Computed values

Rb₂KTa₂NbO₉ (P3m1) / MACE-MPA-0 (machine-learned potential) / elastic constant C44 31.04 GPa / highest zone-centre vibration of the computed cell 848.8 cm⁻¹ / energy of mixing from Rb2KNb3O9 and Rb2KTa3O9 in the P3m1 structure 1.189 meV/atom / Poisson's ratio (Hill average) 0.342 / longitudinal speed of sound in a polycrystal 4.719 km/s / transverse speed of sound in a polycrystal 2.315 km/s
tantalum disilicide (P3₁12), substitutional gallium on the tantalum site, 1 out of 9 / DFT (r2SCAN) (remark: doubtful: the average over energy may be far from the value at the Fermi level itself, and can even change the other way) / density of states within about 0.4 eV of the Fermi level 0.276 states/eV per atom
In₂SeS (Imm2) / r²SCAN+rVV10 / hole mass (harmonic mean over directions) 0.284 m_e
La₅Ru₃Ga₂ (I2₁3), substitutional indium on the gallium site, 1 out of 8 / hybrid DFT (HSE06) / substitution energy 0.34 eV
Cd2Zn4S5Se (Pm), Bi substituting for Cd (next to 4 S), 1 in 4 / DFT (r2SCAN) / calculated widest gap near the Fermi level 0.890 eV / calculated gap between filled and empty levels 0.048 eV
cupric molybdate-III, substitutional palladium on the copper site, 1 out of 4 / DFT (PBEsol) (remark: not the ground state) / substitution energy 0.60 eV
LiTl₂GaF₆ (P-3m1), (11-20) face, 8.8 Å thick film / HSEsol (remark: doubtful: it includes the strain energy of another functional's geometry) / surface energy 0.08 J/m²
Ge₂Bi₂Se₅ (Cm), (010) face, 5.7 Å thick film / DFT (PBEsol) / ionization energy 4.59 eV
delafossite YbAgO₂, neutral interstitial oxygen, relative to the pure elements, supercell of 28 atoms / DFT (r2SCAN) (remark: doubtful) / formation energy 0.65 eV
Ni11AsSi4 (Amm2), close pair / hybrid DFT (HSE06) (remark: doubtful: it includes the strain energy of another functional's geometry) / interaction energy of the pair (negative for attraction) 0.517 eV
corundum-type divanadium trioxide (R-3c), substitutional tin on the vanadium site, 1 out of 16 / mBEEF / density of states within about 0.4 eV of the Fermi level 0.468 states/eV per atom / spin polarisation near the Fermi level 100 % / net spin moment of the cell 31 μB / largest spin moment on one atom 2.055 μB
Ga2AlP3 (C2), (100) surface, 11.6 Å film / DFT (PBEsol) / ionization energy 5.43 eV
Hg₂Zn₅Te₇ (I-4m2), neutral vacancy on the zinc sublattice (site 1 of 3), relative to the pure elements, supercell of 28 atoms / optB88-vdW (remark: doubtful: it includes the strain energy of another functional's geometry) / formation energy 1.83 eV
Ni₂Au₃CuSn₆ (P-3m1) / HSE12s / density of states within about 0.4 eV of the Fermi level 0.324 states/eV per atom
nickel monoselenide, (0001) surface slab, thickness ≈ 8 Å / DFT (LDA) / work function 4.87 eV
Ir₈Rh (I4/mmm), (100) face, 16.2 Å thick film / MS-B86bl / work function 4.82 eV